First-principles data

Q: What does r2SCAN+rVV10 give for PbCl4 [C2/c]?
A: The formation energy from the elements is -0.9 eV atom⁻¹.

Task: estimate the r2SCAN+rVV10 result for Sr4AsPBr2 [P2/m].
Answer: formation energy from the elements -1.8 eV atom⁻¹

Task: estimate the r2SCAN result for MgCdPdO4 [Imma].
Answer: formation energy from the elements -1.5 eV atom⁻¹

Q: What does r2SCAN give for Sc5GaSb3 [Pnma]?
A: The formation energy from the elements is -1.0 eV atom⁻¹.

Q: What does r2SCAN+U+rVV10 give for Cs₂MoBrCl₆ [No. 2]?
A: The formation energy from the elements is -1.5 eV atom⁻¹.

Q: What does r2SCAN+rVV10 give for CaBiCuSe₃ [No. 11]?
A: The formation energy from the elements is -0.9 eV atom⁻¹.

Q: What does r2SCAN give for Ce2Rh2Ga [C2/c]?
A: The formation energy from the elements is -0.8 eV atom⁻¹.

Q: What does r2SCAN give for Ca3Tb2PuN6 [C2/m]?
A: The formation energy from the elements is -1.5 eV atom⁻¹.

Task: estimate the r2SCAN+rVV10 result for Cs₄AuBrF₂ [No. 139].
Answer: formation energy from the elements -1.9 eV atom⁻¹

Task: estimate the r2SCAN+U result for Ba₃Er₂Cu₂PtO₁₀ [No. 12].
Answer: formation energy from the elements -2.5 eV atom⁻¹

Q: What does r2SCAN give for Ba₃Pb(BO₃)₃ [No. 148]?
A: The formation energy from the elements is -2.7 eV atom⁻¹.

Task: estimate the r2SCAN result for BaPt₂GeBi [No. 11].
Answer: formation energy from the elements -0.7 eV atom⁻¹

Task: estimate the r2SCAN result for Ca₂MgNpN₄ [No. 139].
Answer: formation energy from the elements -1.3 eV atom⁻¹

Q: What does r2SCAN give for Ag₂MgTeSe₄ [No. 74]?
A: The formation energy from the elements is -0.4 eV atom⁻¹.

Q: What does r2SCAN give for La3Ta2O2N5 [I4/mmm]?
A: The formation energy from the elements is -2.1 eV atom⁻¹.

Task: estimate the r2SCAN result for LiTb5Sn3 [P63/mcm].
Answer: formation energy from the elements -0.7 eV atom⁻¹

Q: What does r2SCAN+rVV10 give for Tl₂SbCl₆ [No. 225]?
A: The formation energy from the elements is -1.1 eV atom⁻¹.

Q: What does r2SCAN give for ZrVAl [No. 99]?
A: The formation energy from the elements is -0.3 eV atom⁻¹.

Task: estimate the r2SCAN+U result for CrTi(PO₄)₃ [No. 1].
Answer: formation energy from the elements -2.4 eV atom⁻¹

Task: estimate the r2SCAN result for NaLiPd₂F₆ [No. 146].
Answer: formation energy from the elements -2.1 eV atom⁻¹

Q: What does r2SCAN give for Mg4HfTa3N8 [R-3m]?
A: The formation energy from the elements is -1.4 eV atom⁻¹.

Q: What does r2SCAN give for YScPt₄In₂ [No. 187]?
A: The formation energy from the elements is -1.0 eV atom⁻¹.

Task: estimate the r2SCAN result for Ti₆InBi [No. 38].
Answer: formation energy from the elements -0.2 eV atom⁻¹

Q: What does r2SCAN give for HfMn₂SiC [No. 63]?
A: The formation energy from the elements is -0.4 eV atom⁻¹.

Q: What does r2SCAN give for CaIrGa2Al2 [Pmma]?
A: The formation energy from the elements is -0.6 eV atom⁻¹.

Task: estimate the r2SCAN result for CoNi₂Pd [No. 123].
Answer: formation energy from the elements 0.0 eV atom⁻¹

Task: estimate the r2SCAN result for Co₅Pd [No. 12].
Answer: formation energy from the elements 0.1 eV atom⁻¹

Q: What does r2SCAN give for CaMg₂Au₄In [No. 166]?
A: The formation energy from the elements is -0.5 eV atom⁻¹.

Task: estimate the r2SCAN+rVV10 result for C₆H₁₄O [No. 12].
Answer: formation energy from the elements -0.3 eV atom⁻¹

Task: estimate the r2SCAN result for Ca₃P₄O₁₃ [No. 15].
Answer: formation energy from the elements -2.9 eV atom⁻¹

Q: What does r2SCAN give for La₂Ag₃Au₄ [No. 69]?
A: The formation energy from the elements is -0.5 eV atom⁻¹.

Task: estimate the r2SCAN result for SrCaGe₂O₆ [No. 15].
Answer: formation energy from the elements -2.5 eV atom⁻¹